First-principles data

1. low-density a-InGaZnO4 model with ρ = 5.53 g·cm⁻³, O atom (bonded to 1 In and 2 Ga; 3.08 Å from the defect) at an O vacancy holding two H (charge +2; as one H on metal and a hydroxyl; the missing O was bonded to 1 Ga and 2 Zn; nearest metals Ga at 2.1 Å, Zn at 2.2 Å, Zn at 2.5 Å, Zn at 3.3 Å and Ga at 3.9 Å): r²SCAN (remark: not checked against measurements; a learned potential made the glass; without the cell's charged background, about 0.2 eV higher per unit of positive charge; with the core hole its sign may differ) ΔEB(O 1s, initial state) with respect to the pristine-film O average 0.36 eV, initial-state O 1s core-level shift (CLS) from the same atom's binding energy in the pristine structure 0.16 eV